Computed values

Calculations on Ca2MnO3 in Immm with rev-vdW-DF2+U yield a largest spin moment on one atom of 4.573 μB.

Calculations on K₂SnSe₃ in P1̄ (-1.5% (001) biaxial strain) with DFT (PBEsol) (remark: without LO-TO splitting) yield a highest zone-center phonon of 260 cm⁻¹.

With hybrid DFT (HSE06), we obtain for ordered Hf₀.₅Zr₀.₅Au in P4mm (remark: without LO-TO splitting) a highest zone-center phonon of 203 cm⁻¹.

Calculations on LaAgAlSi₂ in I4mm with hybrid DFT (HSE06) yield a formation energy of -0.37 eV per atom.

Calculations on Lu₃CoNi₂ in P4/mmm with hybrid DFT (HSE06) (remark: doubtful) yield a volume of 18.7 Å³ per atom.

With optB88-vdW, we obtain for KAuSeS in Pmc2₁ a volume of 26.0 Å³ per atom.

Calculations on SnSi₅ in P3m1 with DFT (PBEsol) yield a density of 3.234 g/cm³, a mean distance to the nearest neighbour of 2.384 Å, a lattice constant a of 3.966 Å, a lattice constant c of 9.769 Å and a mean distance from the Sn site to its 4 nearest neighbours of 2.527 Å.

Calculations on PtTeSe₄ in C2/m with TASK yield an electron effective mass of 0.35 electron masses.